Computed values

an isolated Se⁰–Mo⁰ atom pair (lowest-energy state found, separate α and β spatial orbitals) was studied in scalar-relativistic ωB97M-V (remark: unlike r2SCAN's), where its difference between the numbers of majority- and minority-spin electrons at 0.3 Å equals 2, its difference between the numbers of majority- and minority-spin electrons at 1.4 Å equals 2, its difference between the numbers of majority- and minority-spin electrons at 1.5 Å equals 2, its difference between the numbers of majority- and minority-spin electrons at 1.6 Å equals 2 and its difference between the numbers of majority- and minority-spin electrons at 1.8 Å equals 2. Within transition-state theory on RPBE//r²SCAN+rVV10, the etch step *NiF + *F → NiF2(g) (the Ni is an adatom, and takes F from the terrace) on NiAl(110) with 1.1 F per square nanometre adsorbed on its terrace (0.92 nm² slab cell) (remark: not checked against measurements; the products lie above the transition state; the saddle may be that of another motion) is found to have a base-10 logarithm of the rate constant over the barrier, in s⁻¹, at 25 °C of 10.0, a base-10 logarithm of the rate constant over the barrier, in s⁻¹, at 250 °C of 11.1 and a base-10 logarithm of the rate constant over the barrier, in s⁻¹, at 600 °C of 11.6. HNMe2 adsorbed on bare cubic TaN(100), distorted (0.65 intact molecules per nm²) was studied in vdW-DF2 (remark: the thin slab distorts; the surface is metastable, as it has a lower form), where its minimum N-Ta distance between adsorbate N and surface Ta equals 2.43 Å. An O atom (neighbours Ga at 1.96 Å (which has 4 O), Zn at 2.04 Å (4 O), Zn at 2.05 Å (4 O), In at 2.12 Å (5 O); 2.32 Å from the defect) at an O vacancy (charge +2; the missing O was bonded to 2 In and 1 Zn; nearest metals Zn at 2.0 Å, In at 2.5 Å, In at 2.6 Å, Zn at 2.8 Å and Zn at 3.0 Å) in a-InGaZnO4 cooled at a rate of 270 × 10¹² K/s was studied in LAK with a full core hole on r²SCAN geometries (remark: such values missed their lab check; a learned potential made the glass; includes a lasting rearrangement of the glass), where its O K-edge onset energy relative to that of the same atom in the defect-free cell equals 0.00 eV and its E_centroid(with defect) − E_centroid(without defect) for the same atom's O K-edge absorption equals -0.35 eV. the aqueous equilibrium [Fe(H2O)6]³⁺ + C10H12N2O8⁴⁻ ⇌ [Fe(C10H12N2O8)(H2O)]⁻ + 5 H2O (ligand, in any protonation state: ethylenediaminetetraacetate) was studied in LC-ωPBE-D3(BJ)/SMD//B3LYP-D4 with no outer waters (remark: the same calculation in ωB97M-V/SMD missed its lab check; the method's mean absolute error on like measurements is 8.8 log units; a ligand is largely a radical, so the oxidation state is only formal), where its log₁₀ K_bind (25 °C) equals 74.9. Within HSE06, a vacancy of Si next to interstitial H in 3C-SiC (F-43m) (3C polytype, charge 0, spin 3/2, about C3v symmetry, nucleus: C with 4 Si at 1.88 to 1.90 Å, 2.91 Å from the atom with the most spin, mean of 3 alike) (remark: a state with opposed spins is lower; not HSE06's ground state) is found to have a carbon-13 contact hyperfine coupling of 6.12 MHz, an anisotropic ¹³C HFC A_aniso (A∥ = A_iso + 2A_aniso) of 1.64 MHz, a N↑ − N↓ in the atom's Voronoi cell of 0.043 electrons, an integrated s spin density inside the atomic PAW sphere of 0.003 electrons and a PAW-sphere p spin population of the atom of 0.024 electrons. Within PBEsol ΔSCF on r²SCAN+rVV10 geometries, a C atom (bonded to 2 H and 2 C) of intact adsorbed CpH on (111)-oriented CoSi2 with a bare surface ending in the atomic planes Si, Co, Si (surface concentration Γ = 0.91 nm⁻²) (remark: not checked against measurements) is found to have a core-level C 1s binding-energy shift (relative to C bonded to 2 H and 2 C in gaseous CpH, after adding the adsorbate-free surface's work function) of -1.40 eV. An O vacancy (charge +1; the missing O was bonded to 1 In, 1 Ga and 2 Zn; nearest metals Ga at 1.9 Å, Zn at 2.0 Å, Zn at 2.4 Å, In at 2.6 Å and In at 3.4 Å) in amorphous In-Ga-Zn oxide (In:Ga:Zn = 3:1:2) was studied in HSE06 on r²SCAN geometries (remark: not checked against measurements; a learned potential made the glass; this form is never the stable one in HSE06), where its standard deviation of the complete electron paramagnetic resonance line shape from hyperfine coupling to indium, gallium and hydrogen nuclei equals 38.8 mT, its standard deviation of the complete electron paramagnetic resonance line shape from hyperfine coupling to all indium, gallium and hydrogen nuclei but the single largest contributor equals 8.5 mT and its PR_spin (fraction of cell, ≈170 atoms) equals 0.048.